Calculated properties

| compound | space group | system | functional | remark | result |
|---|---|---|---|---|---|
| Na$_2$NiH$_4$ (sodium nickel hydride) | I4/mmm, No. 139 | - | LDA | - | electronic DOS in a window of about ±0.4 eV centered on the Fermi energy 0.156 states/eV per atom |
| BaScAuTe$_3$ (barium scandium gold telluride) | P2$_1$/m, No. 11 | (001) surface, 9.6 Å thick layer | LDA | doubtful: it includes the strain energy of another functional's geometry | surface energy per unit area 0.39 J/m² |
| Zn3SeTe2 | Cc | (010) surface, 12.6 Å film | GAM | doubtful: it includes the strain energy of another functional's geometry | surface energy per unit area 0.23 J/m² |
| Ru$_2$CuAl$_3$ intermetallic | P4/nmm, No. 129 | (100) surface, 4.2 Å thick layer | PBEsol | - | surface energy per unit area 2.12 J/m² |